Calculated properties

HSE06 on r²SCAN geometries predicts that InGaZnO4 (space group R3m) doped with 3.1×10²¹ cm⁻³ Pb on 25% of the Zn sites (crystalline, Ga and Zn in distinct layers, ordered neutral dopants, lattice constants fixed at pristine r2SCAN values, dopant site symmetry m, SOC neglected) (remark: not checked against measurements; the host is distorted throughout the cell) has a theoretical in-gap impurity band centroid above the valence band edge of 2.04 eV, a theoretical E_bottom(in-gap impurity band) − EV of 1.27 eV, a theoretical top of the impurity band in the band gap, measured from the valence band maximum of 2.27 eV, a fractional occupancy f of the in-gap impurity band of 100 %, a Pb contribution to the impurity band in the band gap of 33 % and a projection of the in-gap impurity band onto the atoms adjacent to Pb of 53 %.
CCSD(T)//ωB97X-D3(BJ) gives the gas-phase dissociative electron attachment e⁻ + ScCl2(OiPr) → ScCl(OiPr)⁻ + Cl (remark: not checked against measurements; spin-contaminated) a thermochemical threshold Eth(0 K) of 4.20 eV.
r²SCAN+rVV10 gives the reaction Sn(C2H5)* + F* + Zn(C2H5)2(g) → Sn(C2H5)2* + ZnF(C2H5)(g) at a top Sn atom (originally bonded to 6 F) on (001)-oriented SnF4 surface (simulation cell with a 1.65 nm² cross-section parallel to the surface) (remark: not checked against measurements; a state may be metastable) a reaction energy for uptake of the ligand of 0.59 eV.
PBEsol gives the band of the antisymmetric Hf-O stretch of OH bonded to two Hf (4 modes per cell) at the reacting site after the step O-H* + MoO2Cl2 → O-MoO2Cl* + HCl on hydroxylated monoclinic HfO2(001), with 7.6 bridging OH per nm² (1.1 nm² cell) (remark: the product may have lower forms) a mean bond distance of the stretching bonds of 2.109 Å.
RPBE//rev-vdW-DF2 gives the reaction MoO2Br* → MoOBr* + O* on Si-terminated Mo5Si3(110) (remark: the barrier may be far too high, as the top wasn't joined to the reactant; no saddle, as the path falls straight to the products) an energy of the highest point on the proposed path relative to the adsorbed reactant of 0.13 eV.
r²SCAN on r²SCAN+rVV10 geometries gives a surface Mo atom (bonded to H and 10 Mo, and to C and Ru of the adsorbate; 0.1 Å above the adsorbate-free surface's top heavy atom) beside intact adsorbed (benzene)(1,3-cyclohexadiene)ruthenium on bare Mo(110) (coverage 0.89 per nm²) (remark: partly dissociated, with a bond stretched by over 18%) a ground-state QTAIM charge of Mo of 0.18 e and a Bader charge of Mo with the core hole (hole charge included) of -0.26 e.
r²SCAN ΔSCF on r²SCAN+rVV10 geometries predicts that a Si atom (in a molecule with no bond to the surface; bonded to O and 3 C) of intact adsorbed SiMe3(OEt) on hydroxylated α-Al2O3(0001), with 15.3 bridging OH per nm² (coverage 0.73 per nm²) (remark: not checked against measurements) has a core-level Si 2p3/2 binding-energy shift (relative to Si bonded to O and 3 C in gaseous SiMe3(OEt)) of -0.52 eV, an initial-state part of the Si 2p3/2 shift (relative to Si bonded to O and 3 C in gaseous SiMe3(OEt)) of 0.23 eV and a final-state (screening) part of the Si 2p3/2 shift (relative to Si bonded to O and 3 C in gaseous SiMe3(OEt)) of -0.75 eV.
dielectric-dependent r²SCAN hybrid on r²SCAN geometries gives Si on Ga's site at the As core of the perfect 60° dislocation in GaAs (No. 216) (Burgers vector 1/2⟨110⟩, line along ⟨110⟩, glide plane (111), core structure: glide set, with a 5/7 ring and a single period, one defect per 16.0 Å of line) (remark: the same calculation in r2SCAN missed its lab check in Si; includes the potential of a charged line, which depends on the cell) a defect–dislocation binding energy for q = +1, positive for attraction of 0.54 eV.
G0W0@ωB97X-D3(BJ)//ωB97X-D3(BJ) gives gaseous Cr(CO)4(PF3) (name: tetracarbonyl(trifluorophosphine)chromium) (remark: not checked against measurements) a binding energy of occupied level 7, counted from the highest, with levels of like energy grouped of 15.4 eV, a binding energy of occupied level 8, counted from the highest, with levels of like energy grouped of 15.9 eV, a binding energy of occupied level 9, counted from the highest, with levels of like energy grouped of 16.1 eV, a binding energy of occupied level 10, counted from the highest, with levels of like energy grouped of 16.1 eV, a binding energy of occupied level 11, counted from the highest, with levels of like energy grouped of 16.5 eV and a binding energy of occupied level 12, counted from the highest, with levels of like energy grouped of 17.5 eV.
LDA gives yttrium and fluorine co-doped monoclinic Hf0.5Zr0.5O2 (P21/c) with cation-site and anion-site dopant fractions of 12.5% and 6.25% respectively (fully relaxed Hf14Zr14Y4O60F4 supercell, one special quasi-random structure) a mean strain-clamped static permittivity, electronic plus ionic of 17.4, a lowest principal static κ at fixed strain of 14.8, a middle principal static relative permittivity at fixed strain of 18.2 and a maximum principal static dielectric constant, strain-clamped of 19.3.
rev-vdW-DF2 predicts that an ordered monolayer of the thiol C2H6S (R-SH → RS* + ½ H2, R = ethyl) on clean platinum (111) surface (remark: this kind of calculation missed its lab check) has a SAM packing density with the lowest energy per adsorbate (3.75 vs 4.28 vs 5) of 3.75 molecules/nm².
r²SCAN+rVV10 gives Er-doped polar orthorhombic Hf0.5Zr0.5O2 (Pca2₁) with Er on 6.25% of cation sites and charge-compensating vacancies on 1.56% of O sites (ε = +2% (biaxial), (111) film, Hf15Zr15Er2O63 SQS supercell, uniform P reversal, oxygen moving across the cation planes via a Pbcm structure) an average displacement of the anions with respect to the cations of 0.757 Å and a Z* of an anion averaged over its travel of -2.02 e.
r²SCAN with half a core hole predicts that an O atom (neighbours In at 2.05 Å (which has 5 O), In at 2.09 Å (6 O), In at 2.19 Å (6 O); 2.94 Å from the defect) at an O vacancy (charge 0; the missing O was bonded to 1 In, 2 Ga and 1 Zn; nearest metals Ga at 1.6 Å, Ga at 1.6 Å, In at 2.2 Å, Zn at 2.4 Å and In at 3.7 Å) in a-In–Ga–Zn–O with cation ratio In:Ga:Zn = 2:1:1 (1 eV broadening, energies calibrated against the measured ZnO peak) (remark: such values missed their lab check; a learned potential made the glass) has an O K-edge XANES onset energy at σ = 0.25 Mb of 530.65 eV, an O K-edge XAS centroid (528–548 eV) of 538.15 eV, a position of the 1st of 2 absorption peaks at the O K edge of 533.0 eV and an E_peak (O K-edge XAS, 2nd of 2 peaks) of 538.1 eV.
DD-PBE0 on HSE06 geometries gives the Ti_Si-Mg_Si complex in beta-Si3N4 (charge -1, spin 1/2, about C1 symmetry, nucleus: Si with 4 N at 1.72 to 1.74 Å, 1.74 Å from the atom with the most spin, the lower in isotropic coupling's size of 2 such) a spin density integrated over the atom's Voronoi cell of 0.006 electrons.
BEEF-vdW on rev-vdW-DF2 geometries gives an ordered monolayer of the carboxylic acid C19H38O2 (R-COOH → RCOO* + ½ H2, R = octadecyl) on clean cobalt (0001) surface (5.44 molecules/nm², 2 per cell) (remark: not checked against measurements) an average reaction energy per adsorbate (uncoated surface and gas as reference, negative = favourable) of -1.70 eV and a work function of the unfunctionalized surface of 5.14 eV.
HSE06 ΔSCF on r²SCAN geometries predicts that Mg on Al's site next to S on N's site in wurtzite AlN (P63mc) (charge 0, atom: Mg with 4 N at 1.99 to 2.54 Å and 1 S at 2.34 Å, part of the defect) (remark: such values missed their lab check, which had only other elements; the frozen core may make Mg's shifts 10 to 20% too large) has a Mg 2p BE shift referenced to the magnesium-on-aluminum defect with charge -1 of 0.61 eV.
HISS gives oxygen vacancy with incorporated sulfur near the interface between amorphous Al2O3 and the amorphous InGaZnO4 beneath it (a-InGaZnO4 side of interface 1, d = 2.4 Å) (remark: one site in one model; a metastable level in HSE06; the passivant doesn't stay bonded at the defect; includes a wider rearrangement of the stack; the same calculation in HSE06 missed its lab check) an E(+5/+4) − EV, with EV of amorphous InGaZnO4 of 2.36 eV.
PBEsol gives randomly placed Si vacancies in Co2Si (No. 62) (3.1 per 100 lattice sites, i.e. 9% of the Si sublattice, ferromagnetic initialization) (remark: any ferromagnetism of this host is weak, and may not be real) a mean absolute local magnetic moment of 0.31 μB and a largest local magnetic moment magnitude of 1.35 μB.
optB88-vdW on rev-vdW-DF2 geometries predicts that an ordered monolayer of the amine C8H19N (R-NH2 → RNH2*, R = octyl) on bare Re(0001) (3.81 molecules per nm², 1 per cell) (remark: this kind of calculation missed its lab check; such changes were mostly too negative; noisy by about 0.05 eV) has an overlayer-induced change in work function ΔW of -2.62 eV.
TASK on r²SCAN+rVV10 geometries predicts that a shorted capacitor of wurtzite Al0.67Sc0.33N (0001) between Ti-ended TiN(111) electrodes (8 cation planes thick, ordered alloy with zigzag chains of the rarer cation, rock-salt TiN strained to fit the film, single domain, with Al in place of the metal of the electrode's first plane at its top interface, polarized toward the top interface) (remark: the same calculation in HSE06 missed its lab check; the electrode is strained by up to 5.6%) has an n-type Schottky barrier with polarisation pointing away from the interface of 0.92 eV, a conduction-band offset from the electrode Fermi level (P toward the interface) of 2.09 eV, a hole barrier Φh at the interface with negative bound polarization charge of 3.10 eV and a φBp at the interface where P points from the film into the electrode of 1.93 eV.
r²SCAN with a full core hole predicts that an O atom (neighbours Ga at 1.89 Å (which has 4 O), Zn at 1.93 Å (3 O), Ga at 1.96 Å (5 O); 2.99 Å from the defect) at an O vacancy (charge 0; the missing O was bonded to 2 Ga and 1 Zn; nearest metals Ga at 1.5 Å, Ga at 1.6 Å, Zn at 1.9 Å, Ga at 3.5 Å and Zn at 3.5 Å) in a-In–Ga–Zn–O with cation ratio In:Ga:Zn = 1:3:2 (remark: such values missed their lab check; a learned potential made the glass) has an O K-edge XAS onset shift vs. the same atom in the defect-free structure of -0.69 eV and a shift of the intensity-weighted mean energy of the O K-edge absorption vs. the same atom with the defect absent of 0.10 eV.
HSE06 on r²SCAN geometries predicts that an O atom (bonded to 2 Ga and 1 Zn; 3.21 Å from the defect) at an O vacancy holding one H (charge -1; as H on metal; the missing O was bonded to 2 Ga and 1 Zn; nearest metals Ga at 1.8 Å, Ga at 1.8 Å, Zn at 2.4 Å, Zn at 3.0 Å and Zn at 3.3 Å) in amorphous Ga-Zn oxide (Ga:Zn = 1:1) (remark: such values missed their lab check; a learned potential made the glass; metals trap two of the electrons) has a nuclear quadrupole coupling constant C_Q of ¹⁷O of -3.35 MHz.
r²SCAN+rVV10 gives the ligand transfer F* + In(CH3)3 → CH3* + InF(CH3)2, which hands CH3 to the added Al atom (originally bonded to 5 F) on (01-12) face of α-AlF3 after addition of one AlF3 formula unit (simulation cell with a 1.92 nm² cross-section parallel to the surface) (remark: the saddle covers only part of the step) a Bader charge of the reacting Al atom at the transition state of 2.63 e, a Bader charge of the reacting F atom at the transition state of -0.87 e, a Bader charge of the reacting In atom at the transition state of 1.32 e and a Bader charge of the reacting C atom at the transition state of -0.55 e.
HSE06 on r²SCAN geometries gives an O atom (bonded to 4 Zn; 3.88 Å from the defect) at interstitial H (charge +1; as a hydroxyl; nearest metals Zn at 2.3 Å, Zn at 2.3 Å, Zn at 2.6 Å, Zn at 2.6 Å and Zn at 2.7 Å) in amorphous In-Zn oxide (In:Zn = 1:5) (remark: such values missed their lab check; a learned potential made the glass) a nuclear quadrupole coupling constant C_Q of ¹⁷O of -2.22 MHz.
r²SCAN-D4/SMD//B3LYP-D4 predicts that the HF etching step in water breaking the Si-O bond of SiF-O at a corner of the otherwise H-capped prism Si6O9, on the edge between its two triangles, a cluster model of SiO2 (microsolvated by 3 extra waters, 1 mol/L etchant, associative route) (remark: this method missed its lab check) has a fourth transition-state free energy with respect to infinitely separated reactants (silicon–oxygen bond cleavage, 25 °C) of 37.5 kJ/mol and a G_rel of the product complex (25 °C, reference: infinitely separated reactants) of 20.4 kJ/mol.
binary-encounter-Bethe (BEB) theory on G0W0 levels//ωB97X-D3(BJ) gives gaseous Li(MeCp) (name: (methylcyclopentadienyl)lithium) (remark: this method missed its lab check) a peak electron-impact TICS of 17.8 Å².
HSE06 on r²SCAN geometries gives an O atom (bonded to 1 Ga and 3 Zn; 3.00 Å from the defect) at interstitial H (charge -1; as a hydroxyl; nearest metals Zn at 2.4 Å, Zn at 2.4 Å, Ga at 2.5 Å, Zn at 2.9 Å and Zn at 3.1 Å) in a-GaZnO (Ga:Zn = 1:2) (remark: such values missed their lab check; a learned potential made the glass; metals trap two of the electrons, and in HSE06 such forms are almost never as stable as charge +1; includes a lasting rearrangement of the glass) a nuclear quadrupole coupling constant C_Q of ¹⁷O of 3.39 MHz.
DD-PBE0 on r²SCAN geometries gives a single Mo impurity atom in a bond-switched amorphous SiO2 network at ordinary density (in the 0 charge state, mean over the most stable site of each cell) (remark: not checked against measurements; the glass is a bond-switching model) an incorporation energy relative to an isolated Mo atom of -0.48 eV.
rev-vdW-DF2 predicts that Si-terminated ZrSi2(021) with subsurface interstitial H (c shortest, b longest, 1.6 H atoms per nm², ground-state site no deeper than 2.58 Å) has a maximum relaxation distance of any host atom of 0.24 Å and an elastic energy of the host crystal of 0.16 eV.
PBEsol predicts that the band of the Hf-O stretch of OH bonded to Ga and Hf (mixed with the skeletal bend at Ga bonded to two C and two O; one mode per cell) at the reacting site after the step Hf-O-H* + GaMe3 → Hf-O-GaMe2* + CH4 (earlier: HfCl4 binds at O-H and loses Cl as HCl, then H2O replaces the grafted group's Cl with OH, releasing HCl (three times)) on α-cristobalite SiO2(101) with 4.9 single silanols per nm² (1.6 nm² cell) (remark: the product may have lower forms) has a mean bond distance of the stretching bonds of 2.021 Å.
r²SCAN-D4/SMD//B3LYP-D4 gives the Si-Si bond-breaking attack of HF2⁻(aq) on the Si(SiH3)(OH)2-SiH3 cluster model of silicon (1 explicit waters beyond the reactants, c(etchant) = 1 mol/L, associative) (remark: this method missed its lab check; with so few waters the separated reactants lie too high, so the etchant seems too reactive) a Gibbs free energy of the reactant complex relative to the separated reactants at 25 °C of -1.7 kJ/mol, a G_rel of the 1st intermediate (adduct, T = 25 °C, referenced to separated reactants) of 19.8 kJ/mol, a free energy of the second transition state (Si–Si bond breaking) with respect to the isolated reactants at 25 °C of 53.1 kJ/mol, a ΔG of the second intermediate vs. separated reactants (bond broken, new group bound to the center, 25 °C) of 22.4 kJ/mol, a ΔG(TS3, 2 H transfers) vs. separated reactants at 25 °C of 21.7 kJ/mol and a G_rel of the product complex (25 °C, reference: infinitely separated reactants) of -105.7 kJ/mol.
r²SCAN+rVV10 gives the ligand transfer F* + BF2Cl → Cl* + BF3, which hands Cl to a top Hf atom (originally bonded to 6 F) on (100)-oriented HfF4 surface (simulation cell with a 1.52 nm² cross-section parallel to the surface) (remark: not checked against measurements) an adsorption energy before reaction (negative if bound) of -0.89 eV, an E_rxn, isolated reactants to isolated products of -0.40 eV, an energy of the adsorbed product state with respect to the separated reactants of -0.77 eV and a product desorption energy of 0.36 eV.